Calculated properties

At the rev-vdW-DF2 level, La₃LuAg₄O₄ in I4mm (remark: doubtful: it includes the strain energy of another functional's geometry) shows a ΔH_mix relative to LaAgO (P4/nmm) and LuAgO (P4/nmm) of 9.433 meV atom⁻¹.